amorphous InGaZnO4 of low density (5.53 g/cm³), O atom (bonded to 1 Ga and 3 Zn; 3.80 Å from the defect) at an O vacancy holding two H (charge 0; as two H on metals; the missing O was bonded to 1 In, 1 Ga and 1 Zn; nearest metals Zn at 2.6 Å, In at 2.6 Å, Ga at 2.7 Å, Zn at 2.9 Å and Zn at 3.2 Å) | LAK on r2SCAN geometries (remark: such values missed their lab check; a learned potential made the glass) | C_Q(¹⁷O): 2.31 MHz